monoclinic HfO2 (P21/c), Si on Hf's site next to W on Hf's site, net spin 1 μB at charge +1 and 2 μB at charge 0, in a metastable form at charge 0 | r2SCAN (remark: such energies were too low in their lab check) | vertical emission energy if radiative (electron capture at charge +1) 0.40 eV | vertical photoionization energy (electron release from charge 0) 2.17 eV